Computed values

* HgHfO3 (P-1), (10-1) surface: the study of adsorption in HSE06+D4 (starting from r2SCAN's structures) OH adsorption energy (HSE06+D4) 1.75 eV
* Sn₅Sb₅O₁₇F₃ (P1): HSE06+D3 net magnetization 0.0 μ_B/atom
* MgY₂NSe₂F (P2₁/m): HSE06 calculated smallest direct band-gap energy Eg,dir 3.40 eV
* Al₃Ga₂PdCo₄ (P4/mmm): r2SCAN formation energy -0.5 eV per atom
* BeIn15As15S (R3m): HSEsol calculated bandgap energy 0.6 eV
* Al₈SrK₇O₁₅N (P1̄): r2SCAN net magnetization 0.0 μ_B/atom
* Al₂MnSi (P6₃/mmc): r2SCAN ρ 4.17 g/cm3, signed distance to the hull of all other phases (positive above) 58 meV atom⁻¹, E_coh 3.96 eV per atom, Fermi-level density of states 0.30 per eV per atom
* RbCa3FeNb3O13 (P21): r2SCAN net magnetization 0.0 μ_B/atom
* Re₂W₃Ta₂Sc₂ (P3̄m1), (101̄3) surface plane: r2SCAN+rVV10 specific surface energy 2.7 J/m2
* W2Co3Si (P63/mmc), (10-12) surface: r2SCAN E_vac − EF 4.7 eV
* ZrY₃N₄ (Pm3̄m): r2SCAN calculated bandgap energy 0.0 eV
* Ti₃H (P3̄m1), (0001) surface plane: r2SCAN specific surface energy 0.8 J/m2